First-principles data

TiRu3 (space group I4/mmm), on the lattice of TiAl3
functional: DFT-PBEsol
elastic constant C13: 91.26 GPa
elastic constant C33: 204.6 GPa
elastic constant C44: 85.26 GPa
Poisson's ratio (Hill average): 0.310

CdKO₂Rb (space group I4mm), +1.5% equibiaxial strain in (001)
functional: DFT-r2SCAN
onset of strong absorption (10 per μm): 3.209 eV
reflectance at 589 nm: 11.01 %
refractive index at 589 nm: 1.993
extinction coefficient at 589 nm: 0.003
refractive index at 193 nm: 1.328
extinction coefficient at 193 nm: 0.539